First-principles data

We ran r2SCAN on HfZr6Rh2 (space group C2/m, #12) and found that its imaginary dielectric function ε_2 (interband only) at 0.5 eV is 107, its imaginary dielectric function ε_2 (interband only) at 0.75 eV is 65, its imaginary dielectric function ε_2 (interband only) at 1 eV is 47, its imaginary dielectric function ε_2 (interband only) at 1.25 eV is 36, its imaginary dielectric function ε_2 (interband only) at 1.5 eV is 30 and its imaginary dielectric function ε_2 (interband only) at 2 eV is 23. When Tl2YPuO6 (space group Fm-3m, #225) is calculated with r2SCAN, the nearest-neighbour Pu–O distance is 2.01 Å, the nearest-neighbour Y–O distance is 2.27 Å and the nearest-neighbour Tl–O distance is 3.03 Å.